an unsupported (110) nanosheet comprising 7 cationic layers of m-Hf0.5Zr0.5O2 (P21/c) (Hf and Zr in alternate planes, bare) was studied in one-shot HSE06 on r2SCAN+rVV10 orbitals and geometries (remark: not checked against measurements; the k-mesh can miss a band edge), where its electron affinity (EA) from the bulk conduction band minimum, higher-vacuum-level face equals 1.51 eV and its electron affinity χ of the lower-E_vac face, referenced to the bulk conduction band minimum equals 1.37 eV.